Computed values

OH-terminated α-cristobalite SiO₂(101) with 4.9 OH nm⁻² as single silanols, reaction Zn-O-H* + SiCl4 → Zn-O-SiCl3* + HCl (next cycle's ligand exchange; following O-H* + ZnMe2 → O-ZnMe* + CH4 and then O-ZnMe* + H2O → O-Zn(OH)* + CH4; the grafted Zn is bonded to one O and one OH of the surface), 1.63 nm² cell
functional: r²SCAN+rVV10
remark: not checked against measurements
adsorption energy before reaction (negative if bound): -0.47 eV
reaction energy (from the separated reactants to the separated products, at the best site found): -0.71 eV

clean stepped Si(001)-2×1 with rebonded SB steps, reaction Ge2H6(g) → Ge2H5* + H* (dissociative adsorption) at the two atoms of the upper terrace's last dimer (bare Si and bare Si), 4.73 nm² cell
functional: HSE06-D3(BJ)//r²SCAN+rVV10
remark: not checked against measurements; the steps were kept buckled, though a level form with spins is lower in some methods
adsorption energy before reaction (negative if bound): -0.97 eV
reaction energy (from the separated reactants to the product): -2.63 eV

Ge(110), with one H on each top Ge atom, etch step (*Ge)(*GeH)2Ge• + NF3(g) → (*Ge)(*GeH)2GeF + NF2(g) (the dangling bond taking F from NF3), 1.36 nm² cell
functional: rev-vdW-DF2//r²SCAN+rVV10
remark: not checked against measurements
adsorption energy before reaction (negative if bound): -0.13 eV
reaction energy (from the separated reactants to the separated products): -2.08 eV
reaction energy (from the separated reactants to the adsorbed products, before desorption): -2.20 eV
desorption energy of the gaseous product: 0.12 eV